Calculated properties

[DFT-r2SCAN] amorphous InGaZnO₄, O atom (bonded to 3 In and 1 Zn; 3.48 Å from the defect) at an O vacancy holding one H (charge -1; as H on metal; the missing O was bonded to 3 In and 1 Ga; nearest metals In at 1.6 Å, In at 1.8 Å, In at 2.2 Å, Zn at 3.5 Å and Ga at 3.6 Å) (remark: such values missed their lab check; a learned potential made the glass; metals trap two of the electrons, and in HSE06 such forms are almost never as stable as charge +1): ¹⁷O quadrupole coupling constant (C_Q) = 1.89 MHz, asymmetry η_Q of the quadrupole coupling tensor = 0.77